{"formula": "Hf3TaNi2 (110) surface", "sg": "Fmm2, #42", "case": "4.4 Å thick film", "xc": "r2SCAN", "average distance from each atom to its closest neighbor [Å]": 2.501, "slab thickness between the outermost nuclei [Å]": 3.131, "minimum atomic pair distance r_min [Å]": 2.411}
{"formula": "Ag2GeS2Se (100) surface", "sg": "Cmc21, #36", "case": "11.8 Å thick film", "xc": "HSE06", "average distance from each atom to its closest neighbor [Å]": 2.323, "slab thickness between the outermost nuclei [Å]": 9.824, "minimum atomic pair distance r_min [Å]": 2.186}
{"formula": "AlBP2", "sg": "Pmn21", "case": "(100) surface, 5.2 Å film", "xc": "HSE06", "average distance from each atom to its closest neighbor [Å]": 2.034, "slab thickness between the outermost nuclei [Å]": 4.120, "minimum atomic pair distance r_min [Å]": 1.898}
{"formula": "IrGe", "sg": "Pnma", "case": "(110) surface, 6.0 Å film", "xc": "PBEsol", "average distance from each atom to its closest neighbor [Å]": 2.411, "slab thickness between the outermost nuclei [Å]": 4.943, "minimum atomic pair distance r_min [Å]": 2.376}
{"formula": "PtNiAgAl3 (11-20) surface", "sg": "P3m1, #156", "case": "7.2 Å thick film", "xc": "r2SCAN", "average distance from each atom to its closest neighbor [Å]": 2.478, "slab thickness between the outermost nuclei [Å]": 5.986, "minimum atomic pair distance r_min [Å]": 2.347}
{"formula": "SrNiGeN (100) surface", "sg": "P4/nmm, #129", "case": "3.8 Å thick film", "xc": "r2SCAN", "average distance from each atom to its closest neighbor [Å]": 2.077, "slab thickness between the outermost nuclei [Å]": 1.887, "minimum atomic pair distance r_min [Å]": 1.787}
{"formula": "NaAg2TlSe2", "sg": "P-3m1", "case": "(11-20) surface, 8.9 Å film", "xc": "HSE06", "average distance from each atom to its closest neighbor [Å]": 2.754, "slab thickness between the outermost nuclei [Å]": 6.875, "minimum atomic pair distance r_min [Å]": 2.589}
{"formula": "ScW (101) surface", "sg": "P4/nmm, #129", "case": "11.8 Å thick film", "xc": "r2SCAN", "average distance from each atom to its closest neighbor [Å]": 2.729, "slab thickness between the outermost nuclei [Å]": 10.25, "minimum atomic pair distance r_min [Å]": 2.486}
{"formula": "RbNaMgO2", "case": "(001) film, about 9 Å thick (on the ordered crystal's own axes), with K for the outermost Rb", "xc": "PBEsol", "average distance from each atom to its closest neighbor [Å]": 2.140, "vertical height h between the lowest and highest atoms [Å]": 7.835, "first-neighbor distance from a substitutional site to the film's host atoms [Å]": 2.575}
{"formula": "FrInO2 (110) surface", "sg": "I-42d, #122", "case": "20.2 Å thick film", "xc": "HSE06", "average distance from each atom to its closest neighbor [Å]": 2.278, "slab thickness between the outermost nuclei [Å]": 18.99, "minimum atomic pair distance r_min [Å]": 1.930}
{"formula": "shcherbinaite (vanadium pentoxide)", "case": "(100) slab, 5.3 Å thick film", "xc": "r2SCAN", "average distance from each atom to its closest neighbor [Å]": 1.663, "slab thickness between the outermost nuclei [Å]": 5.391, "minimum atomic pair distance r_min [Å]": 1.570}
{"formula": "La5InSe4 (110) surface", "sg": "I4/m, #87", "case": "13.7 Å thick film", "xc": "r2SCAN", "average distance from each atom to its closest neighbor [Å]": 2.993, "slab thickness between the outermost nuclei [Å]": 12.69, "minimum atomic pair distance r_min [Å]": 2.880}
{"formula": "TaCoNi (100) surface", "sg": "I4mm, #107", "case": "4.7 Å thick film", "xc": "PBEsol", "average distance from each atom to its closest neighbor [Å]": 2.460, "slab thickness between the outermost nuclei [Å]": 2.935, "minimum atomic pair distance r_min [Å]": 2.433}
{"formula": "vacancy-ordered double perovskite potassium hexachlorotitanate (111) surface", "sg": "Fm-3m, #225", "case": "16.9 Å thick film", "xc": "HSE06", "average distance from each atom to its closest neighbor [Å]": 2.574, "slab thickness between the outermost nuclei [Å]": 14.22, "minimum atomic pair distance r_min [Å]": 2.314}
{"formula": "Hf2Pt2InSb", "sg": "I-42d", "case": "(110) surface, 4.5 Å film", "xc": "r2SCAN", "average distance from each atom to its closest neighbor [Å]": 2.625, "slab thickness between the outermost nuclei [Å]": 2.828, "minimum atomic pair distance r_min [Å]": 2.520}
{"formula": "BaMgO2", "sg": "Pnma", "case": "(010) surface, 6.9 Å film", "xc": "PBEsol", "remark": "doubtful: the cells may differ in a second way, such as a distortion that only some of them made, so their differences needn't come from the stated change", "average distance from each atom to its closest neighbor [Å]": 2.064, "slab thickness between the outermost nuclei [Å]": 8.223, "minimum atomic pair distance r_min [Å]": 1.877}